Calculated properties

Formula	Symmetry	Method	Remark	Result
W5Si3(100) [I4/mcm]/MgPd(100) [Pm-3m] stack	-	r2SCAN+rVV10	-	work of separation W_sep 3.30 J/m2; closest atomic contact across the interface 2.28 Å; junction contact potential -0.146 eV
Ba3GaO5	I4/mcm	r2SCAN	-	enthalpy of formation -2.5 eV atom⁻¹
Fm-3m Rh(100) on P-1 HfZrO4(001) [baddeleyite (001)]	-	r2SCAN+rVV10	-	closest atomic contact across the interface 2.06 Å; interface dipole 0.480 eV
GaN with an Al0.5Sr0.5O0.91N0.23 overlayer	-	dielectric-dependent PBE0	a learned potential made the glass	calculated energy gap of the insulator 4.34 eV
Pt(111) on rock salt-type KCl(110)	-	r2SCAN+rVV10	this method failed a lab check: a work of adhesion's change between two substrates	work of separation W_sep 0.570 J/m2; min(W_sep, 2γ_metal) 0.572 J/m2; wetting angle 137 °
Pm-3m HoHg(100) on P-421m BaSe3(001)	-	r2SCAN+rVV10	this method failed a lab check: work of separation	work of separation W_sep 3.62 J/m2
HfH2(101) [I4/mmm]/AgAlTe2(101) [I-42d] stack, coincidence cell 2	-	r2SCAN+rVV10	-	closest atomic contact across the interface 2.38 Å; interface dipole -0.361 eV
P63/mmc Lu(10-10) on P-6m2 WC(10-10)	-	r2SCAN+rVV10	-	work of separation W_sep 4.28 J/m2; closest atomic contact across the interface 2.36 Å; junction contact potential -1.82 eV
ZnSb2O6(101) [P42/mnm]/BeSiN2(010) [Pna21] stack	-	r2SCAN+rVV10 with HSE06 band edges	-	Ev(film) - Ev(substrate) -0.408 eV; Ec(film) - Ec(substrate) -4.10 eV
Pm-3m CsPbF3(100) on I4/mmm BaO2(001)	-	r2SCAN+rVV10 with HSE06 band edges	-	Ev(film) - Ev(substrate) 0.607 eV; Ec(film) - Ec(substrate) -0.489 eV
Al2O3(0001) [R-3c]/SrSi6N8(010) [Imm2] stack	-	r2SCAN+rVV10 with HSE06 band edges	-	Ev(film) - Ev(substrate) -1.29 eV; Ec(film) - Ec(substrate) 2.47 eV
Ca2PI(0001) [R-3m]/GdNbO4(22-1) [C2/c] stack	-	r2SCAN+rVV10 with HSE06 band edges	4f levels left out	Ev(film) - Ev(substrate) 2.63 eV; Ec(film) - Ec(substrate) -0.230 eV
Ba2MgWO6(110) [Fm-3m] with an Au(110) [Fm-3m] overlayer, coincidence cell 3	-	r2SCAN+rVV10 with HSE06 band edges	this method failed a lab check: a barrier's change between two metals on one substrate	Schottky barrier height for electrons 1.72 eV; Schottky barrier height for holes 2.56 eV
Al2O3 with a ScV overlayer	-	r2SCAN with HSE06 band edges	a learned potential made the glass; doubtful	Schottky barrier height for holes 4.99 eV
BaTiSi3O9(0001) [P-6c2]/InGaO3(10-10) [P63/mmc] stack, coincidence cell 2	-	r2SCAN+rVV10 with HSE06 band edges	-	Ev(film) - Ev(substrate) 0.137 eV; Ec(film) - Ec(substrate) 1.91 eV
Na4OI2(001) [I4/mmm]/ScVO4(110) [I41/amd] stack	-	r2SCAN+rVV10 with HSE06 band edges	-	Ev(film) - Ev(substrate) 2.92 eV; Ec(film) - Ec(substrate) 2.50 eV
AlInP2(100) [P-4m2] [zincblende (110)]/BAsO4(100) [I-4] stack, coincidence cell 2	-	r2SCAN+rVV10 with HSE06 band edges	-	Ev(film) - Ev(substrate) 4.50 eV; Ec(film) - Ec(substrate) -0.0605 eV
Fe(110) [Im-3m]/Co2B(110) [I4/mcm] stack, coincidence cell 4	-	r2SCAN+rVV10	-	work of separation W_sep 5.17 J/m2; closest atomic contact across the interface 2.32 Å; junction contact potential 0.137 eV
Bi(0001) on Nb2O5(111) (B-type pentoxide structure)	-	r2SCAN+rVV10	this method failed a lab check: a work of adhesion's change between two substrates	work of separation W_sep 0.320 J/m2; min(W_sep, 2γ_metal) 0.320 J/m2
Fm-3m HfO2(110) on C2/c Nb2O5(100)	-	r2SCAN+rVV10 with HSE06 band edges	-	Ev(film) - Ev(substrate) -0.0212 eV; Ec(film) - Ec(substrate) 1.30 eV
Ca3SnO(110) [Pm-3m]/La2O2Se(01-11) [P-3m1] stack	-	r2SCAN+rVV10 with HSE06 band edges	-	Ev(film) - Ev(substrate) 3.17 eV; Ec(film) - Ec(substrate) 0.152 eV
Co(0001) [P63/mmc]/Si(111) [Fd-3m] stack	-	r2SCAN+rVV10	-	closest atomic contact across the interface 2.22 Å; interface dipole 0.309 eV
(110)-oriented Mg2AsN3 surface	Cmc21	r2SCAN	-	ionization potential (semilocal DFT) 5.86 eV; electron affinity Eea calculated with a semilocal XC functional 2.60 eV
P3121 Te(10-10) on F-43m CdSe(110), fit 2	-	r2SCAN+rVV10	-	work of separation W_sep 0.224 J/m2; closest atomic contact across the interface 3.20 Å; interface dipole -0.217 eV
Bi4Ge3O12(100) [I-43d]/CaTe(100) [Fm-3m] stack	-	r2SCAN+rVV10 with HSE06 band edges	-	Ev(film) - Ev(substrate) -2.56 eV; Ec(film) - Ec(substrate) -0.000975 eV
I41/a SrZnF4(001) on F-43m GaAs(100)	-	r2SCAN+rVV10 with HSE06 band edges	-	Ev(film) - Ev(substrate) -6.74 eV; Ec(film) - Ec(substrate) -0.390 eV
(301)-oriented Bi2SeS2 surface	Pnma	r2SCAN+D4	-	surface energy σ 0.3 J/m2
V2AlC(0001) [P63/mmc]/LiBr(100) [Fm-3m] stack	-	r2SCAN+rVV10	-	closest atomic contact across the interface 2.57 Å; interface dipole 2.36 eV
monolayer ZrS2 on NiSi2(111)	-	r2SCAN+rVV10 with HSE06 band edges	this method failed a lab check: a barrier's change between two contacts, against spectra	Schottky barrier height for electrons 0.433 eV; Schottky barrier height for holes 1.55 eV
MoP(0001) [P-6m2]/BaO(100) [Fm-3m] stack	-	r2SCAN+rVV10	this method failed a lab check: work of separation	work of separation W_sep 1.45 J/m2
TiAl3(101) [I4/mmm]/GeS(100) [Pnma] stack	-	r2SCAN+rVV10	this method failed a lab check: work of separation	work of separation W_sep 1.80 J/m2
Cs2PtC2(10-10) [P-3m1]/AlInP2(112) [P-4m2] [zincblende (110)] stack	-	r2SCAN+rVV10	-	work of separation W_sep 0.279 J/m2; closest atomic contact across the interface 3.59 Å; interface dipole -2.03 eV